DFT results

Within RPBE on rescaled r2SCAN geometries, an isolated [110] wire in vacuum, 1.5 nm in diameter, of PtAl intermetallic in P2₁3 (84 atoms/cell, cell formula Al₄₂Pt₄₂, 300 K, I ∥ wire axis) (remark: not checked against measurements; functionals differ widely on its moments; the k-mesh may miscount a channel) is found to have a ballistic Landauer conductance at μ − EF = -0.2 eV of 4.34 G₀, a ballistic Landauer conductance at μ − EF = -0.1 eV of 3.91 G₀, a ballistic Landauer conductance at μ − EF = +0.1 eV of 4.22 G₀ and a ballistic Landauer conductance at μ − EF = +0.2 eV of 3.29 G₀.
Within RPBE on rescaled r2SCAN geometries, an isolated [001] wire in vacuum, 1.91 nm in diameter, of CuAl₂ intermetallic in I4/mcm (96 atoms/cell, cell formula Al₆₄Cu₃₂, 300 K, I ∥ wire axis) (remark: not checked against measurements; the k-mesh may miscount a channel) is found to have a ballistic Landauer conductance of 23.6 G₀, an area-normalized ballistic conductance of 0.611 ×10¹⁵ S/m², a ballistic conductance per unit area relative to bulk of 0.541 and a σ/σ_bulk (same constant τ) of 0.304.